Calculated properties

At the PBEsol on HSE06 bands + SOC level, Ge (-0.75% biaxial strain in the (001) plane) (remark: doubtful) shows a component of the hole mobility tensor normal to the strained plane at 300 K of 2876 cm² V⁻¹ s⁻¹. When unstrained Ge (Fd-3m) is measured, the hole mobility is 1860 cm²/(V s) (300 K, heavy holes).
At the PBEsol on HSE06 bands + SOC level, Al2AsSb [P-4m2] (+1.5% biaxial strain in the (001) plane) (remark: doubtful) shows a component of the hole mobility tensor normal to the strained plane at 300 K of 285.2 cm² V⁻¹ s⁻¹.
According to PBEsol on HSE06 bands + SOC, rhombohedral N2 Si1 Zn1 [R3m] (-3% biaxial strain in the (0001) plane) (remark: doubtful) has a component of the hole mobility tensor normal to the strained plane at 300 K of 9.133 cm² V⁻¹ s⁻¹.